Calculated properties

SCAN+rVV10 predicts that a neutral Zn-on-S antisite (next to 1 Mg and 3 Zn) in MgCdZn6S8 in P-42m (32-atom cell, from the pure elements) (remark: doubtful: it includes the strain energy of another functional's geometry) has a defect formation enthalpy ΔH_f of 5.31 eV.
r2SCAN gives Hf5Co4Zn in P4/mmm (remark: doubtful) an average volume per atom of 16.3 Å³ per atom.
PET-OMAD-S (machine-learned potential) predicts that Nb2Mo8CuPtAl4 in Cm has an isotropic shear modulus μ (Hill approximation) of 88.97 GPa, an E_Hill of 232.7 GPa, a maximum phonon frequency at Γ (simulation cell) of 373.7 cm-1, an excess enthalpy over a mechanical mixture of Pm NbMo4CuAl2 and Pm NbMo4PtAl2 of -5.752 meV atom⁻¹, a Poisson's ratio ν_H in the Hill approximation of 0.308 and a longitudinal sound velocity v_l (polycrystalline) of 5.945 km s⁻¹.
optB88-vdW gives Sc3Se in I-4, no. 82 (remark: doubtful: it includes the strain energy of another functional's geometry) a ΔH_f of -0.79 eV per atom.
rVV10 gives Al2C in P63/mmc, no. 194 a N(E) within ~0.2 eV of E_F of 0.045 states/eV per atom.
PBEsol predicts that P-site Ge in In3N2P in Cc, no. 9 (1 of 6 replaced) has a substitutional energy of 1.57 eV.
PBEsol predicts that the (111) face of Fe3Sn in Pm-3m, no. 221 (6.5-Å-thick slab) (remark: doubtful) has a total magnetic moment per atom of 1.73 μ_B/atom.
PBEsol gives the (010) face of VS in Pnma, no. 62 (7.9-Å-thick slab) a theoretical VBM–CBM gap of 0.00 eV.
LDA gives TlO4Br in Pnma, no. 62 an average volume per atom of 15.8 Å³ per atom.
SCAN gives Ca8Bi3AsO2 in Amm2, no. 38 (remark: doubtful: it includes the strain energy of another functional's geometry) a ΔH_f of -1.74 eV per atom.
r2SCAN+SOC predicts that the (100) face of SrRuGe3 in I4mm, no. 107 (13.3-Å-thick slab) has an E_vac − E_F of 3.80 eV.
r2SCAN gives Mg3SiGe in Pmc21, no. 26 a N(E) within ~0.4 eV of E_F of 0.266 states/eV per atom and an excess enthalpy over a mechanical mixture of P4/mbm Mg3Si2 and P4/mbm Mg3Ge2 of 2.941 meV atom⁻¹.